Simulation summary

Compound & Method & Remark & Shortest distance to an Al atom at the transition state of the lowest-barrier hop [Å] & Adatom z coordinate at the saddle point of the easiest hop, with the clean surface's topmost atom at z = 0 [Å] & Size of the adatom's Hirshfeld spin moment at the activated state of the easiest hop [μ_B] \\
\hline
Cu monomer on Al(111) with a quarter of the first-layer atoms replaced by Ge & r2SCAN+rVV10 & the added element's arrangement is assumed & 2.34 & 1.57 & 0.00 \\